Simulation summary

crystal  symmetry  case  functional  result
monoclinic AlIn6PAs6  Cm  ε_biax = -1% in the (010) plane  SevenNet-0+D3(BJ) (machine-learned potential)  strain-induced change in total energy 1.414 meV per atom; mean in-plane stress (negative in compression) -0.843 GPa
rhombohedral SnMg2GeO6  R3  +2% axial strain along [11-20] at fixed cross-section  SevenNet-0 (machine-learned potential)  strain-induced change in total energy 3.754 meV per atom; σ (uniaxial, tension positive) 5.462 GPa
monoclinic W2NbCN2  C2  +1.5% shear, axes [100] and [010]  PET-OMat-S (machine-learned potential)  strain-induced change in total energy 1.572 meV per atom; shear stress 3.145 GPa
orthorhombic Sn2HfGeO8  Pmmm  ε_biax = -1.6% in the (100) plane  r2SCAN  strain-induced change in total energy 7.352 meV per atom; mean in-plane stress (negative in compression) -6.212 GPa